Simulation summary

Al on Si's site next to C on Si's site in beta-Si3N4 [P63/m] (charge 0, spin 1/2, about C1 symmetry, nucleus: N with 2 Si at 1.71 Å and 1 Al at 1.84 Å, 2.71 Å from the atom with the most spin) was studied in HSE06, where its ¹⁴N HFC principal value Aii (lowest in magnitude) equals 5.05 MHz, its ¹⁴N A-tensor eigenvalue of intermediate magnitude equals 5.10 MHz, its largest-magnitude principal component of the nitrogen-14 hyperfine interaction equals 25.6 MHz and its core-polarization correction to the ¹⁴N Fermi-contact hyperfine coupling equals -6.62 MHz.
P on Si's site in Si2N2O [Cmc21] (charge 0, spin 1/2, about C1 symmetry, nucleus: N with 1 P at 1.70 Å and 2 Si at 1.73 to 1.75 Å, 1.7 Å from the atom with the most spin) was studied in HSE06 (remark: this charge is never the stable one), where its ¹⁴N HFC principal value Aii (lowest in magnitude) equals 22.5 MHz, its ¹⁴N A-tensor eigenvalue of intermediate magnitude equals 22.6 MHz, its largest-magnitude principal component of the nitrogen-14 hyperfine interaction equals 28.4 MHz and its core-polarization correction to the ¹⁴N Fermi-contact hyperfine coupling equals -1.21 MHz.
A nitrogen vacancy in c-boron nitride (charge +2, spin 1/2, about Td symmetry, nucleus: N with 4 B at 1.49 to 1.61 Å, 1.49 Å from the atom with the most spin, mean of 12 alike) was studied in HSE06, where its ¹⁴N HFC principal value Aii (lowest in magnitude) equals -1.11 MHz, its ¹⁴N A-tensor eigenvalue of intermediate magnitude equals -1.28 MHz, its largest-magnitude principal component of the nitrogen-14 hyperfine interaction equals 1.65 MHz and its core-polarization correction to the ¹⁴N Fermi-contact hyperfine coupling equals -0.55 MHz.
Titanium incorporated on the gallium sublattice in wurtzite gallium(III) nitride (charge 0, spin 1/2, about Cs symmetry, nucleus: N with 3 Ga at 1.94 Å and 1 Ti at 2.04 Å, 2.04 Å from the atom with the most spin) was studied in HSE06, where its ¹⁴N HFC principal value Aii (lowest in magnitude) equals -2.10 MHz, its ¹⁴N A-tensor eigenvalue of intermediate magnitude equals -4.28 MHz, its largest-magnitude principal component of the nitrogen-14 hyperfine interaction equals -4.77 MHz and its core-polarization correction to the ¹⁴N Fermi-contact hyperfine coupling equals 0.10 MHz.
Within HSE06, a nitrogen–carbon defect pair (N_O–C_O) in β-gallia (charge 0, spin 1/2, on the O site with 3 Ga at a mean 1.87 Å and the O site with 3 Ga at a mean 1.87 Å, about Cs symmetry, nucleus: N with 1 C at 1.43 Å and 3 Ga at 1.97 to 2.06 Å, part of the defect, 1.43 Å from the atom with the most spin) (remark: this charge is never the stable one) is found to have a ¹⁴N HFC principal value Aii (lowest in magnitude) of -4.66 MHz, a ¹⁴N A-tensor eigenvalue of intermediate magnitude of -4.72 MHz, a largest-magnitude principal component of the nitrogen-14 hyperfine interaction of 18.9 MHz and a core-polarization correction to the ¹⁴N Fermi-contact hyperfine coupling of -7.29 MHz.
Within HSE06, nitrogen in an interstitial position in carbon [Fd-3m] (charge 0, spin 1/2, about C2v symmetry, nucleus: N with 3 C at 1.27 to 1.38 Å, part of the defect, 1.27 Å from the atom with the most spin) is found to have a ¹⁴N HFC principal value Aii (lowest in magnitude) of -8.55 MHz, a ¹⁴N A-tensor eigenvalue of intermediate magnitude of -10.3 MHz, a largest-magnitude principal component of the nitrogen-14 hyperfine interaction of -11.4 MHz and a core-polarization correction to the ¹⁴N Fermi-contact hyperfine coupling of 0.62 MHz.
Chlorine incorporated on the nitrogen sublattice in wurtzite aluminium nitride (charge +1, spin 1/2, about Cs symmetry, nucleus: N with 4 Al at 1.85 to 1.93 Å, 1.85 Å from the atom with the most spin, mean of 2 alike) was studied in HSE06, where its ¹⁴N HFC principal value Aii (lowest in magnitude) equals 30.4 MHz, its ¹⁴N A-tensor eigenvalue of intermediate magnitude equals 30.7 MHz, its largest-magnitude principal component of the nitrogen-14 hyperfine interaction equals 37.6 MHz and its core-polarization correction to the ¹⁴N Fermi-contact hyperfine coupling equals -1.62 MHz.
A nitrogen–nitrogen defect pair (N_O–N_O) in wurtzite zinc(II) oxide [P6_3mc] (charge -1, spin 1/2, about Cs symmetry, nucleus: N with 4 Zn at 1.93 to 1.96 Å, part of the defect and with the most spin, mean of 2 alike) was studied in HSE06, where its ¹⁴N HFC principal value Aii (lowest in magnitude) equals -0.14 MHz, its ¹⁴N A-tensor eigenvalue of intermediate magnitude equals -0.23 MHz, its largest-magnitude principal component of the nitrogen-14 hyperfine interaction equals 58.2 MHz and its core-polarization correction to the ¹⁴N Fermi-contact hyperfine coupling equals -20.3 MHz.